Simulation summary

When chlorine loss from adsorbed SiCl3OCH(CH3)2 (SiCl3OCH(CH3)2* → SiCl2OCH(CH3)2* + Cl*) on the Si/Ti-terminated C54-TiSi2(131) slab with bulk axes a < b < c is calculated with harmonic transition-state theory on r2SCAN+rVV10//rev-vdW-DF2 (remark: the same calculation in rev-vdW-DF2 missed its lab check on barriers), the lg(k_fwd/s⁻¹) at 200 °C is 10.6, the lg(k_fwd/s⁻¹) at 300 °C is 10.9, the lg(k_fwd/s⁻¹) at 400 °C is 11.2, the log10 of the reverse rate coefficient in s⁻¹ per surface site at 300 °C, for unit coverages of the reacting species is -9.4 and the base-10 logarithm of the reactive sticking coefficient at 300 °C is 0.0.
When the reaction CH3CH2OH* → CH2CH2OH* + H* on Cu(111) is calculated with harmonic transition-state theory on RPBE//rev-vdW-DF2 (remark: the reactant is unbound in this method, so this means little), the lg(k_fwd/s⁻¹) at 200 °C is -5.3, the lg(k_fwd/s⁻¹) at 300 °C is -2.3 and the lg(k_fwd/s⁻¹) at 400 °C is -0.2.
We ran harmonic transition-state theory on r2SCAN+rVV10//rev-vdW-DF2 on Rh(CH2CHCH2)(a) → Rh(a) + CH2CHCH2(a) on the (211) face of rhodium (remark: the same calculation in rev-vdW-DF2 missed its lab check on barriers; no saddle was found on the path; the slab's lower magnetic state isn't used) and found that its lg(k_fwd/s⁻¹) at 200 °C is 12.2, its lg(k_fwd/s⁻¹) at 300 °C is 12.5, its lg(k_fwd/s⁻¹) at 400 °C is 12.7 and its log10 of the reverse rate coefficient in s⁻¹ per surface site at 300 °C, for unit coverages of the reacting species is 11.5.
When the reaction Ru(cyclo[CCHCHCHCHCH])(chd)* → Ru(chd)* + cyclo[CCHCHCHCHCH]* on Ru/Si-terminated CsCl-type RuSi(110) (chd: 1,3-cyclohexadiene) is calculated with harmonic transition-state theory on RPBE//rev-vdW-DF2, the lg(k_fwd/s⁻¹) at 200 °C is 7.3, the lg(k_fwd/s⁻¹) at 300 °C is 8.3, the lg(k_fwd/s⁻¹) at 400 °C is 9.1 and the log10 of the reverse rate coefficient in s⁻¹ per surface site at 300 °C, for unit coverages of the reacting species is 7.5.
We ran harmonic transition-state theory on optB88-vdW//rev-vdW-DF2 on the reaction CHCHCHC* → CHCHC* + CH* on Ru(0001) precovered with 11.8 O per nm² (1.02 nm² cell) (remark: the same calculation in rev-vdW-DF2 missed its lab check on clean surfaces' barriers) and found that its lg(k_fwd/s⁻¹) at 200 °C is 2.1, its lg(k_fwd/s⁻¹) at 300 °C is 4.0 and its lg(k_fwd/s⁻¹) at 400 °C is 5.4.
When Pt(PF3)2* decomposition to Pt(PF3)* + PF3* on an Si-terminated PtSi(011) slab with axes labelled so that b < a < c is calculated with harmonic transition-state theory on rev-vdW-DF2 (remark: this method missed its lab check on barriers), the lg(k_fwd/s⁻¹) at 200 °C is 3.6, the lg(k_fwd/s⁻¹) at 300 °C is 5.3, the lg(k_fwd/s⁻¹) at 400 °C is 6.4 and the log10 of the reverse rate coefficient in s⁻¹ per surface site at 300 °C, for unit coverages of the reacting species is 11.0.
When the reaction PF* → F* + P* on Mo(110) is calculated with harmonic transition-state theory on optB88-vdW//rev-vdW-DF2 (remark: the same calculation in rev-vdW-DF2 missed its lab check on barriers), the lg(k_fwd/s⁻¹) at 200 °C is 7.5, the lg(k_fwd/s⁻¹) at 300 °C is 8.4, the lg(k_fwd/s⁻¹) at 400 °C is 9.0 and the log10 of the reverse rate coefficient in s⁻¹ per surface site at 300 °C, for unit coverages of the reacting species is -1.5.
We ran harmonic transition-state theory on optB88-vdW//rev-vdW-DF2 on the conversion of RhF6* + SiCl3* to RhF5* + SiCl3F* on the Si-terminated (011) slab of RhSi in the MnP structure (unit cell with b < a < c) (remark: the same calculation in rev-vdW-DF2 missed its lab check on barriers; no saddle, as the path falls straight to the products; further bonds break past the saddle) and found that its log10 of the forward reaction rate per site in s⁻¹ at unit coverages and 200 °C is 3.3, its log10 of the forward reaction rate per site in s⁻¹ at unit coverages and 300 °C is 4.7, its log10 of the forward reaction rate per site in s⁻¹ at unit coverages and 400 °C is 5.8 and its log10 of the reverse rate coefficient in s⁻¹ per surface site at 300 °C, for unit coverages of the reacting species is -9.8.
We ran harmonic transition-state theory on RPBE//rev-vdW-DF2 on the reaction SiH4* + Cl* → SiH3* + HCl* on Si-terminated TiSi(210) (axes b < c < a) (remark: only an estimate, as no saddle converged) and found that its log10 of the forward reaction rate per site in s⁻¹ at unit coverages and 200 °C is 0.6, its log10 of the forward reaction rate per site in s⁻¹ at unit coverages and 300 °C is 3.1, its log10 of the forward reaction rate per site in s⁻¹ at unit coverages and 400 °C is 4.8 and its log10 of the reverse rate coefficient in s⁻¹ per surface site at 300 °C, for unit coverages of the reacting species is 12.2.
We ran harmonic transition-state theory on r2SCAN+rVV10//rev-vdW-DF2 on the reaction SiHN(C(CH3)(NCH3))(CH3)* → SiN(C(CH3)(NCH3))(CH3)* + H* on Sc/Si-terminated ScSi(010) (axes c < a < b) (remark: the same calculation in rev-vdW-DF2 missed its lab check on barriers; the program warned about an electronic state) and found that its lg(k_fwd/s⁻¹) at 200 °C is 9.1, its lg(k_fwd/s⁻¹) at 300 °C is 9.9, its lg(k_fwd/s⁻¹) at 400 °C is 10.4 and its log10 of the reverse rate coefficient in s⁻¹ per surface site at 300 °C, for unit coverages of the reacting species is 7.5.
When CH3CH2OH(a) → CH2CH2OH(a) + H(a) on the Co(0001) facet is calculated with harmonic transition-state theory on optB88-vdW//rev-vdW-DF2 (remark: the same calculation in rev-vdW-DF2 missed its lab check on barriers), the lg(k_fwd/s⁻¹) at 200 °C is 3.4, the lg(k_fwd/s⁻¹) at 300 °C is 4.8, the lg(k_fwd/s⁻¹) at 400 °C is 5.9, the log10 of the reverse rate coefficient in s⁻¹ per surface site at 300 °C, for unit coverages of the reacting species is 7.0 and the base-10 logarithm of the reactive sticking coefficient at 300 °C is -5.6.
When the reaction SiH2Br2* → SiH2Br* + Br* on Si-terminated hexagonal MoSi2(10-11) is calculated with harmonic transition-state theory on rev-vdW-DF2 (remark: this method missed its lab check on barriers; the saddle is mainly another motion than the bond's breaking; further bonds break past the saddle), the lg(k_fwd/s⁻¹) at 200 °C is 9.6, the lg(k_fwd/s⁻¹) at 300 °C is 10.0, the lg(k_fwd/s⁻¹) at 400 °C is 10.3 and the base-10 logarithm of the reactive sticking coefficient at 300 °C is -2.4.
We ran harmonic transition-state theory on optB88-vdW//rev-vdW-DF2 on the reaction Ti(CH3CH(CH3)O)2(NH3)* → Ti(CH3CH(CH3)O)(NH3)* + CH3CH(CH3)O* on N/Ti-terminated TiN(100) (remark: the same calculation in rev-vdW-DF2 missed its lab check on barriers) and found that its lg(k_fwd/s⁻¹) at 200 °C is -3.1, its lg(k_fwd/s⁻¹) at 300 °C is -0.4, its lg(k_fwd/s⁻¹) at 400 °C is 1.4 and its log10 of the reverse rate coefficient in s⁻¹ per surface site at 300 °C, for unit coverages of the reacting species is 11.6.
When ring-opening reaction of cyclo[CCCH2CH2CH(O)CH]* to adsorbed CCH2CH2CH(O)CHC over W(110) is calculated with harmonic transition-state theory on r2SCAN+rVV10//rev-vdW-DF2 (remark: the same calculation in rev-vdW-DF2 missed its lab check on barriers), the lg(k_fwd/s⁻¹) at 200 °C is 5.5, the lg(k_fwd/s⁻¹) at 300 °C is 6.8, the lg(k_fwd/s⁻¹) at 400 °C is 7.8 and the decadic logarithm of the backward rate coefficient in s⁻¹ at 300 °C is 2.1.
When the reaction Si(CH3)(N(C(CH3)(NCH3))(CH3))* → Me-amd* + SiCH3* on Ni(111) (Me-amd: N,N'-dimethylacetamidinate) is calculated with harmonic transition-state theory on r2SCAN+rVV10//rev-vdW-DF2 (remark: the same calculation in rev-vdW-DF2 missed its lab check on barriers), the lg(k_fwd/s⁻¹) at 200 °C is 10.0, the lg(k_fwd/s⁻¹) at 300 °C is 10.5, the lg(k_fwd/s⁻¹) at 400 °C is 10.8 and the log10 of the reverse rate coefficient in s⁻¹ per surface site at 300 °C, for unit coverages of the reacting species is 7.8.
When the reaction Al(dmap)Cl2* → Al(dmap)Cl* + Cl* on Al/Ni-terminated NiAl(110) (dmap: 1-dimethylamino-2-propoxide) is calculated with harmonic transition-state theory on r2SCAN+rVV10//rev-vdW-DF2 (remark: the same calculation in rev-vdW-DF2 missed its lab check on barriers; an adsorbate has partly split; the saddle has no imaginary mode on a rigid slab), the lg(k_fwd/s⁻¹) at 200 °C is 12.5, the lg(k_fwd/s⁻¹) at 300 °C is 12.5 and the lg(k_fwd/s⁻¹) at 400 °C is 12.5.
When the reaction Zn(C2H5)2* → Zn(C2H5)* + C2H5* on Ir(111) is calculated with harmonic transition-state theory on RPBE//rev-vdW-DF2 (remark: it probably has a faster way to split; further bonds break past the saddle), the lg(k_fwd/s⁻¹) at 200 °C is 12.2, the lg(k_fwd/s⁻¹) at 300 °C is 12.2, the lg(k_fwd/s⁻¹) at 400 °C is 12.3, the log10 of the reverse rate coefficient in s⁻¹ per surface site at 300 °C, for unit coverages of the reacting species is -1.2 and the base-10 logarithm of the reactive sticking coefficient at 300 °C is -6.1.
We ran harmonic transition-state theory on rev-vdW-DF2 on the reaction RuCp2* → Ru(cyclo[CCHCHCHCH])(Cp)* + H* on Al-terminated RuAl(100) (remark: this method missed its lab check on barriers; the barrier may be too low, as DFT didn't follow the whole path) and found that its lg(k_fwd/s⁻¹) at 200 °C is 3.4, its lg(k_fwd/s⁻¹) at 300 °C is 4.9, its lg(k_fwd/s⁻¹) at 400 °C is 6.0, its log10 of the reverse rate coefficient in s⁻¹ per surface site at 300 °C, for unit coverages of the reacting species is -9.4 and its base-10 logarithm of the reactive sticking coefficient at 300 °C is -6.5.
When the formation of surface-bound Al(CH3) and acac fragments from Al(acac)(CH3) adsorbed on the Al/Ir-terminated (110) facet of IrAl (acac: acetylacetonate) is calculated with harmonic transition-state theory on optB88-vdW//rev-vdW-DF2 (remark: the same calculation in rev-vdW-DF2 missed its lab check on barriers; the saddle has no imaginary mode on a rigid slab; the surface itself rearranges; DFT didn't follow the whole path), the lg(k_fwd/s⁻¹) at 200 °C is 0.5, the lg(k_fwd/s⁻¹) at 300 °C is 2.7, the lg(k_fwd/s⁻¹) at 400 °C is 4.3 and the log10 of the reverse rate coefficient in s⁻¹ per surface site at 300 °C, for unit coverages of the reacting species is 8.9.
When dissociation of adsorbed CCN into C2* and N* on Al-terminated Al3Ti(110) is calculated with harmonic transition-state theory on RPBE//rev-vdW-DF2, the lg(k_fwd/s⁻¹) at 200 °C is -5.5, the lg(k_fwd/s⁻¹) at 300 °C is -2.3, the lg(k_fwd/s⁻¹) at 400 °C is 0.0 and the log10 of the reverse rate coefficient in s⁻¹ per surface site at 300 °C, for unit coverages of the reacting species is -0.1.
When the surface dissociation step HCN* + * → CH* + N* on Co/Si-terminated CoSi2(110) is calculated with harmonic transition-state theory on optB88-vdW//rev-vdW-DF2 (remark: the same calculation in rev-vdW-DF2 missed its lab check on barriers), the lg(k_fwd/s⁻¹) at 200 °C is 3.6, the lg(k_fwd/s⁻¹) at 300 °C is 5.3, the lg(k_fwd/s⁻¹) at 400 °C is 6.5, the log10 of the reverse rate coefficient in s⁻¹ per surface site at 300 °C, for unit coverages of the reacting species is 2.6 and the base-10 logarithm of the reactive sticking coefficient at 300 °C is -0.4.
We ran harmonic transition-state theory on r2SCAN+rVV10//rev-vdW-DF2 on the reaction ScI* + H* → Sc* + HI* on Al/Sc-terminated Al3Sc(111) (remark: the same calculation in rev-vdW-DF2 missed its lab check on barriers; no saddle, and the path may rise further) and found that its log10 of the forward reaction rate per site in s⁻¹ at unit coverages and 200 °C is -17.3, its log10 of the forward reaction rate per site in s⁻¹ at unit coverages and 300 °C is -11.7 and its log10 of the forward reaction rate per site in s⁻¹ at unit coverages and 400 °C is -7.8.
When the reaction Al(C2H5)3* → Al(C2H5)2* + C2H5* on Al-terminated θ-CuAl2(001) precovered with 2.2 dmap per nm² (1.83 nm² cell, dmap: 1-dimethylamino-2-propoxide) is calculated with harmonic transition-state theory on RPBE//rev-vdW-DF2 (remark: the surface itself rearranges; it may split as it lands; the layer rearranges into a higher form than its reference, and a lower one may exist; may be too fast, as any rise to the separated fragments isn't counted; the reactant is unbound in this method, so this means little), the lg(k_fwd/s⁻¹) at 200 °C is 1.0, the lg(k_fwd/s⁻¹) at 300 °C is 2.9 and the lg(k_fwd/s⁻¹) at 400 °C is 4.2.
We ran harmonic transition-state theory on optB88-vdW//rev-vdW-DF2 on the reaction SiOH* → OH* + Si* on Si-terminated tetragonal WSi2(112) (remark: the same calculation in rev-vdW-DF2 missed its lab check on barriers; no saddle, as the path falls straight to the products) and found that its lg(k_fwd/s⁻¹) at 200 °C is 10.2, its lg(k_fwd/s⁻¹) at 300 °C is 10.6, its lg(k_fwd/s⁻¹) at 400 °C is 10.8 and its log10 of the reverse rate coefficient in s⁻¹ per surface site at 300 °C, for unit coverages of the reacting species is 5.3.
We ran harmonic transition-state theory on r2SCAN+rVV10//rev-vdW-DF2 on CCHCHCHCC_ads → CHCHCHCC_ads + C_ads on Mo2N(001) (β phase, Mo/N surface termination) (remark: the same calculation in rev-vdW-DF2 missed its lab check on barriers) and found that its lg(k_fwd/s⁻¹) at 200 °C is 4.4, its lg(k_fwd/s⁻¹) at 300 °C is 5.8, its lg(k_fwd/s⁻¹) at 400 °C is 6.8 and its log10 of the reverse rate coefficient in s⁻¹ per surface site at 300 °C, for unit coverages of the reacting species is -1.0.
When the SiN* ⟶ N* + Si* dissociation on the Si-terminated (111) facet of NiSi2 is calculated with harmonic transition-state theory on rev-vdW-DF2 (remark: this method missed its lab check on barriers; the surface itself rearranges), the lg(k_fwd/s⁻¹) at 200 °C is 1.1, the lg(k_fwd/s⁻¹) at 300 °C is 3.1, the lg(k_fwd/s⁻¹) at 400 °C is 4.5 and the log10 of the reverse rate coefficient in s⁻¹ per surface site at 300 °C, for unit coverages of the reacting species is 9.5.
When the surface dissociation step CH3CHCHC* + * → CH2CHCHC* + H* on Co/Si-terminated CoSi(100) is calculated with harmonic transition-state theory on RPBE//rev-vdW-DF2, the lg(k_fwd/s⁻¹) at 200 °C is 0.4, the lg(k_fwd/s⁻¹) at 300 °C is 2.5, the lg(k_fwd/s⁻¹) at 400 °C is 4.0 and the log10 of the reverse rate coefficient in s⁻¹ per surface site at 300 °C, for unit coverages of the reacting species is 6.9.
When the dissociation step *Co(CO)2(NO) → *Co(CO)(NO) + *CO on the (110) facet of CoAl terminated by both Al and Co is calculated with harmonic transition-state theory on rev-vdW-DF2 (remark: this method missed its lab check on barriers), the lg(k_fwd/s⁻¹) at 200 °C is 9.3, the lg(k_fwd/s⁻¹) at 300 °C is 9.9, the lg(k_fwd/s⁻¹) at 400 °C is 10.2 and the log10 of the reverse rate coefficient in s⁻¹ per surface site at 300 °C, for unit coverages of the reacting species is 6.7.
We ran harmonic transition-state theory on RPBE//rev-vdW-DF2 on the reaction Ir(acac)* → Ir(CH3C(O)CHC(CH2)O)* + H* on Si-terminated IrSi(011) (axes b < a < c) (acac: acetylacetonate) and found that its lg(k_fwd/s⁻¹) at 200 °C is 4.0, its lg(k_fwd/s⁻¹) at 300 °C is 5.4, its lg(k_fwd/s⁻¹) at 400 °C is 6.4 and its log10 of the reverse rate coefficient in s⁻¹ per surface site at 300 °C, for unit coverages of the reacting species is 7.0.
We ran harmonic transition-state theory on optB88-vdW//rev-vdW-DF2 on CHCHCHC(ads) → CCHCHC(ads) + H(ads) on Al-terminated γ-TiAl(110) (remark: the same calculation in rev-vdW-DF2 missed its lab check on barriers) and found that its lg(k_fwd/s⁻¹) at 200 °C is 7.7, its lg(k_fwd/s⁻¹) at 300 °C is 8.7, its lg(k_fwd/s⁻¹) at 400 °C is 9.4 and its log10 of the reverse rate coefficient in s⁻¹ per surface site at 300 °C, for unit coverages of the reacting species is 4.7.
We ran harmonic transition-state theory on rev-vdW-DF2 on the dissociation step *Rh(CH2CHCH2)3 → *Rh(CH2CHCH2)2 + *CH2CHCH2 on the (110) facet of RhAl terminated by both Al and Rh (remark: this method missed its lab check on barriers; only an estimate, as no saddle converged) and found that its lg(k_fwd/s⁻¹) at 200 °C is 5.4, its lg(k_fwd/s⁻¹) at 300 °C is 6.7, its lg(k_fwd/s⁻¹) at 400 °C is 7.6, its log10 of the reverse rate coefficient in s⁻¹ per surface site at 300 °C, for unit coverages of the reacting species is -14.3 and its base-10 logarithm of the reactive sticking coefficient at 300 °C is -4.0.
When dissociation of adsorbed CH2CH into CH2C* and H* on Si-terminated Mo3Si(110) is calculated with harmonic transition-state theory on rev-vdW-DF2 (remark: this method missed its lab check on barriers), the lg(k_fwd/s⁻¹) at 200 °C is 7.7, the lg(k_fwd/s⁻¹) at 300 °C is 8.6, the lg(k_fwd/s⁻¹) at 400 °C is 9.3 and the log10 of the reverse rate coefficient in s⁻¹ per surface site at 300 °C, for unit coverages of the reacting species is 10.4.